Simulation summary

[HISS] S vacancy with 2 H atoms added near the interface between amorphous HfO₂ and monolayer WS₂, 1.5 Å from interface 1, on the WS₂ monolayer side (remark: one site in one model; one charge is only metastable; the same calculation in HSE06 missed its lab check): E(-1/-2) − E_v, 1L-WS₂ = 2.42 eV
[r2SCAN on HSE06 geometries] c-boron nitride, O-for-N substitution paired with a C-for-N substitution, charge +1, spin 1/2, about C1 symmetry, nucleus: B with 3 N at 1.56 to 1.59 Å and 1 C at 1.57 Å, 1.57 Å from the atom with the most spin (remark: in a test radical the isotropic part was over 25% off the all-electron value): ¹¹B isotropic HFCC = -12.7 MHz, ¹¹B anisotropic hyperfine constant b (A∥ = a + 2b) = 1.75 MHz
[PBEsol ΔSCF on r2SCAN+rVV10 geometries] bare Ge(100) in the p(2×2) buckled-dimer reconstruction, C atom (in C2H6N; bonded to 3 H and N; one of 2 alike) of the adsorbed product of the step ZrCp(NMe2)3 → Zr(C5H5)(NMe2)2* + NMe2*, adsorption density 0.78 nm⁻² (remark: not checked against measurements; the product may have lower forms): XPS chemical shift of C 1s relative to carbon bonded to 3 H and N in gaseous cyclopentadienyl tris(dimethylamino)zirconium = -0.95 eV
[rev-vdW-DF2] the reaction Cu(dmap)2* → Cu(dmap)* + dmap* on Al-terminated θ-CuAl2(001) precovered with 16.4 H per nm², 1.83 nm² cell, dmap: 1-dimethylamino-2-propoxide (remark: this method missed its lab check on clean surfaces' barriers; the surface itself rearranges; the layer rearranges into a higher form than its reference, and a lower one may exist; may include a further rebuilding of the surface; the clean surface's value is doubtful; it binds differently on the clean surface): change in apparent activation energy relative to the clean surface, both measured from the gas phase = 1.12 eV
[LAK on r2SCAN geometries] a-GaZnO (Ga:Zn = 5:1), O atom (bonded to 2 Ga and 1 Zn; 2.94 Å from the defect) at an O vacancy (charge 0; the missing O was bonded to 2 Ga and 1 Zn; nearest metals Ga at 1.6 Å, Ga at 1.7 Å, Zn at 2.6 Å, Ga at 3.0 Å and Ga at 3.3 Å) (remark: such values missed their lab check; a learned potential made the glass): electric quadrupole coupling constant C_Q of the O-17 nucleus = 4.63 MHz
[PBEsol on r2SCAN geometries] one extra Sn atom in phosphosilicate glass whose P:Si atomic ratio is 1:8, charge q = +3, E_F − E_VBM = E_g/2, mean of the per-cell minimum-energy sites (remark: not checked against measurements; the glass is a bond-switching model; charge or spin leaves the guest in some cells): solution energy relative to bulk Sn = 6.33 eV, solution energy relative to a free Sn atom = 2.76 eV
[HISS] zinc-blende ZnS (F-43m), Ge on Zn's site, net spin 0 μB at charge +2 and 1 μB at charge +1 (remark: from an extrapolated curve; such barriers missed their lab check, and real ones can be far lower): classical electron capture barrier at charge +2 from the configuration coordinate diagram = 0.36 eV
[r2SCAN on HSE06 geometries] corundum (aluminium oxide), Mg-for-Al substitution paired with a La-for-Al substitution, charge 0, spin 1/2, about C1 symmetry, nucleus: O with 4 Al at 1.86 to 1.99 Å, 2.74 Å from the atom with the most spin (remark: in a test radical the isotropic part was over 25% off the all-electron value): isotropic part of the ¹⁷O hyperfine tensor = -5.08 MHz, anisotropic ¹⁷O hyperfine coupling constant b (A∥ = a + 2b) = -4.52 MHz
[PBE0-D3(BJ)//ωB97X-D3(BJ)] silylation channel of the gas-phase GeH₄ + Si₂Cl₆ reaction leading to GeH₃SiCl₃ + SiHCl₃ (remark: not checked against measurements): activation enthalpy at 298 K relative to the separated reactants on the singlet surface = 251.8 kJ mol⁻¹
[DD-PBE0 on HSE06 geometries] monoclinic HfO2 (P21/c), W on Hf's site next to Zr on Hf's site, charge 0, spin 1, about C1 symmetry, nucleus: W with 7 O at 2.02 to 2.20 Å, part of the defect and with the most spin (remark: transition-metal guests' couplings missed their lab check; much of the isotropic part may be the PAW potential's error; the PAW potential made test molecules' isotropic parts too large; the orbital term is left out, and may be large; the isotropic part lacks core polarization): ¹⁸³W isotropic hyperfine coupling constant = -196 MHz
[r2SCAN + Kubo-Greenwood on PBEsol geometries] amorphous-phase Rh₆₅Ta₃₅, melt-quenched, frozen ions (remark: this method missed its lab check on glasses; a learned potential made the glass): residual resistivity = 170 μΩ-cm
[HSE06 on r2SCAN geometries] a-GaZnO (Ga:Zn = 1:2), O atom (bonded to 1 Ga and 2 Zn; 3.11 Å from the defect) at interstitial H (charge +1; as a hydroxyl; nearest metals Zn at 2.3 Å, Zn at 2.5 Å, Ga at 2.6 Å, Zn at 2.8 Å and Ga at 2.9 Å) (remark: such values missed their lab check; a learned potential made the glass; includes a lasting rearrangement of the glass): electric quadrupole coupling constant C_Q of the O-17 nucleus = 5.75 MHz
[r2SCAN+rVV10 on rescaled r2SCAN geometries] wolfram (W) (#223), I at a vacancy trap site, the lowest of the inequivalent W sites, equilibrium vacancy concentration, 1 bar I2, compound formation suppressed (remark: not checked against measurements): log₁₀ solubility of I (I/host atomic ratio) at 100 °C = -71.4, log₁₀ solubility of I (I/host atomic ratio) at 400 °C = -41.7, log₁₀ solubility of I (I/host atomic ratio) at 800 °C = -27.8
[rev-vdW-DF2] adsorbed BHOC(CH₃)(CHC(CH₃)(O)) on Pt(111) (remark: this method missed its lab check): formation energy relative to BH₃(g), H₂O(g), CH₄(g) and H₂(g) = 1.98 eV
[PBE0-D3(BJ)//ωB97X-D3(BJ)] gaseous Cr(CO)4(NH3), name: amminetetracarbonylchromium (remark: not checked against measurements; the double hybrid and the other functionals disagree): vertical ionisation energy (VIE) = 7.36 eV
[PBEsol] (0001) surface of β-Si₃N₄ bearing 6.0 NH₂ and 6.0 NH per square nanometer, band of the antisymmetric N-H stretch of hydrogen-bonded NH2 bonded to Hf and Si (mixed with the N-H stretch of weakly hydrogen-bonded NH2 bonded to Hf and Si; one mode per cell) at the reacting site after the step N-H* + HfI4 → N-HfI3* + HI, lateral cell size 1.5 nm² (remark: the product may have lower forms): average length of the stretching bonds = 1.030 angstrom
[optB88-vdW//rev-vdW-DF2] NH* → H* + N* on Al-terminated Ni₂Al₃(101̄1) (remark: not checked against measurements): Δ_rE for separately adsorbed species = -0.52 eV
[r2SCAN] ruthenium monoaluminide (RuAl) (#221), solute Rh atoms, Δμ_i ≤ 0 and vacancy E_f ≥ 0 as the only bounds on the rich limits, no limits from other compounds (remark: this method missed its lab check): equilibrium activation energy Q for diffusion via Ru vacancies in the Ru-rich limit, measured from its lowest-energy site = 3.90 eV, Al-rich equilibrium activation enthalpy of diffusion via V_Ru, with its most stable site as the zero of energy = 2.48 eV
[HSE06 on r2SCAN geometries] a-InZnO (In:Zn = 1:3), Zn atom (bonded to 4 O; 3.48 Å from the defect) at an O vacancy with one H 4.1 Å away (charge -1; as H on metal; the missing O was bonded to 1 In and 3 Zn; the metals nearest to the vacant site are In at 1.4 Å, Zn at 1.8 Å, Zn at 2.1 Å, Zn at 2.7 Å and Zn at 3.3 Å) (remark: such values missed their lab check; a learned potential made the glass; it may ionize in a larger cell; metals trap two of the electrons, and in HSE06 such forms are almost never as stable as charge +1; the sign means little, as η is near 1): C_Q(⁶⁷Zn) = -29.1 MHz
[B3LYP-D4/C-PCM] the first transition state in the aqueous cleavage of the Sn-O bond of Sn(OH)2F-OSn(OH)3 (a cluster model of SnO2) by HCl, 3 further explicit waters, etchant at 1 mol/L, its parts already together, a path on which the metal first binds the new group; at this point: Sn-Cl forms: length of the Sn–O bond to the leaving group = 2.133 angstrom, magnitude of the imaginary frequency ν‡ = 86 1/cm, incipient Sn–Cl bond length = 3.237 angstrom, angle between the incoming and leaving groups at the reaction center = 71 degrees
[ωB97M-V/C-PCM//B3LYP-D4] wet-etch reaction in which aqueous HF₂⁻ breaks the Si-Si bond of silicon modeled as a SiH₂(SiH₃)-SiH₃ cluster, no added explicit water, 1 mol L⁻¹ etchant, associative reaction path (remark: this method missed its lab check; with so few waters the barrier may be far off): Gibbs free energy barrier at 25 °C (largest rise from the reactants or any preceding minimum) = 75.1 kJ mol⁻¹, log10(k_Eyring/s⁻¹) per bond at 25 °C with 1 mol/L etchant = -0.4
[ωB97X-D3(BJ)] reactant complex of the gas-phase reaction Ru(cyclo[CHCHCHCHN])(EtCp) + Si(O)(OSiH3)3 → Ru(cyclo[C(CHCH3)CHCHCHCH])(cyclo[CHCHCHCHN]) + Si(OH)(OSiH3)3, doublet; second reactant: a molecular model of a non-bridging oxygen, which is an Si-O radical; surface modeled: silica: carbon–hydrogen distance for the bond that the reaction cleaves = 1.10 angstrom, Mayer bond order of the C–H bond broken in the reaction = 0.92, O-H internuclear distance for the bond formed in going from reactants to products = 2.60 angstrom, oxygen-hydrogen bond order from Mayer analysis for the bond that the reaction forms = 0.00
[r2SCAN] amorphous In-Ga-Zn oxide (In:Ga:Zn = 4:1:1), O atom (bonded to 4 In; 3.57 Å from the defect) at an O vacancy (charge +2; the missing O was bonded to 3 In and 1 Ga; nearest metals Ga at 2.3 Å, In at 2.6 Å, In at 2.6 Å, In at 2.6 Å and Zn at 2.7 Å) (remark: such values missed their lab check; a learned potential made the glass): electric quadrupole coupling constant C_Q of the O-17 nucleus = 2.85 MHz, η_Q = 0.59
[HSE06+D3(BJ)//r2SCAN+rVV10] Zn_6 cluster on α-cristobalite SiO₂(101) with 4.9 single silanols per nm², without surface reaction (remark: the same calculation in r2SCAN+rVV10 missed its lab check; the flat form isn't level): energy of the heaped or upright form relative to the flat-lying form = -0.28 eV
[HSE06] In on Si's site near the interface of amorphous SiO2 on amorphous InGaZnO4, 5.8 Å into the amorphous SiO2 from interface 2, at a site bonded to 4 O (remark: one site in one model): net spin moment of the cell at charge -1 = 0.00 Bohr magnetons, d(In–O), shortest bond of the In atom, q = -1 = 1.969 angstrom, IAO atomic charge of In for the defect in charge state -1 = 1.35 e
[PBEsol on HSE06 geometries] SiO₂ on Si(001) under 1.5% biaxial tensile strain, Si vacancy (charge +2; 2.1 Å into the Si from the interface; nearest its centre are Si at 0.8 Å, O at 1.1 Å and O at 2.3 Å) in a stack (remark: atoms' shifts narrowly missed their lab check; one small model of the interface; atoms move off their sites): initial-state Si 2p XPS shift produced by the defect at a single atomic site 0.8 Å from its center = 0.93 eV, initial-state O 1s XPS shift produced by the defect at a single atomic site 1.1 Å from its center = 0.68 eV, initial-state O 1s XPS shift produced by the defect at a single atomic site 2.3 Å from its center = 0.68 eV, initial-state Si 2p XPS shift produced by the defect at a single atomic site 2.4 Å from its center = 1.19 eV, initial-state Si 2p XPS shift produced by the defect at a single atomic site 2.5 Å from its center = 0.30 eV, initial-state Si 2p XPS shift produced by the defect at a single atomic site 2.6 Å from its center = 0.36 eV
[transition-state theory on RPBE//r2SCAN+rVV10] bare Al(111), reaction Br* + H* → HBr (ligand's removal by adsorbed hydrogen; following HBr → Br* + H*), 1.10 nm² cell (remark: not checked against measurements; the products lie above the transition state; this method's largest rise lies between other states): log10 of the rate coefficient in s⁻¹ for crossing the barrier from the path's starting point at 100 °C = 1.2, log10 of the rate coefficient in s⁻¹ for crossing the barrier from the path's starting point at 200 °C = 3.8, log10 of the rate coefficient in s⁻¹ for crossing the barrier from the path's starting point at 300 °C = 5.6, log10 of the rate coefficient in s⁻¹ for crossing the barrier from the path's starting point at 400 °C = 6.8
[RPBE] nitrogen adatom on a clean ruthenium (101̄0) surface, 1.09/nm² coverage: d_min(N_ads-Ru_surf) = 1.92 angstrom
[LDA] calcium-doped tetragonal HfO₂ (space group P42/nmc) with Ca on 6.25% of its cation sites and compensating vacancies on 3.12% of its O sites, epitaxially strained to the (001) plane of the polar phase at 0% biaxial strain, in its own lowest-energy orientation, single Hf₃₀Ca₂O₆₂ SQS (remark: the same calculation in r2SCAN+rVV10 missed its lab check; the tetragonal cell is distorted, and is tetragonal only on average): relative energy (polar Pca2_1 film = 0) = -3.1 meV per formula unit
[RPBE//r2SCAN+rVV10] clean (2×2)-reconstructed InN(0001) with indium adatoms, reaction GeH4(g) → GeH3* + H* (dissociative adsorption; GeH3 goes to the In rest atom and H to the In adatom) at an adatom and the nearest rest atom (bare In and bare In), 1.30 nm² slab cell (remark: not checked against measurements; its electronic state is in doubt; the path was followed in a higher electronic state; the surface has already gained unpaired spins): adsorption energy prior to reaction, negative for binding = 0.09 eV
[r2SCAN] InGaZnO₄ in the amorphous state, O atom (bonded to 2 In, 1 Ga and 1 Zn; 2.50 Å from the defect) at an O vacancy (charge +2; the missing O was bonded to 1 In, 1 Ga and 2 Zn; nearest metals Zn at 2.2 Å, Zn at 2.4 Å, Ga at 2.5 Å, In at 2.6 Å and Ga at 3.5 Å) (remark: not checked against measurements; a learned potential made the glass; without the cell's charged background, about 0.2 eV higher per unit of positive charge; with the core hole its sign may differ): O 1s BE shift (initial state only) vs. mean O BE of the defect-free film = 0.59 eV, initial-state ΔBE(O 1s) vs. the same atom without the defect = 0.39 eV
[rev-vdW-DF2] reaction Ta((CH3)3CN)(N(CH3)2)2(NH2)* → Ta((CH3)3CN)(HN(CH3)2)(N(CH3)2)(NH)* on N-terminated ε-TaN(10-11) (remark: this method missed its lab check; the barrier may be far too high, as the path may not begin at the reactant's lowest pose): transition-state energy relative to the adsorbed reactant = 1.25 eV